DFT results

Compound, Space group, Case, Theory, Defect formation energy [eV]
Ta2NbAl9, "C2/m, #12", "neutral vacant tantalum site (Vac_Ta), 36-atom cell, chemical potentials of the pure elements", DFT-LDA, 2.00